[DFT-HSE06] monoclinic HfO2 (P21/c), Lu on Hf's site next to interstitial Cu, charge +1, spin 1/2, about C1 symmetry, nucleus: Hf with 7 O at 2.05 to 2.24 Å and 1 Cu at 2.55 Å, 2.55 Å from the atom with the most spin (remark: hardly checked against measurements for such a metal; the isotropic part lacks core polarization): principal ¹⁷⁷Hf hyperfine value (smallest in size) = -5.22 MHz, principal ¹⁷⁷Hf hyperfine value (middle in size) = -5.57 MHz, principal ¹⁷⁷Hf hyperfine value (largest in size) = -6.31 MHz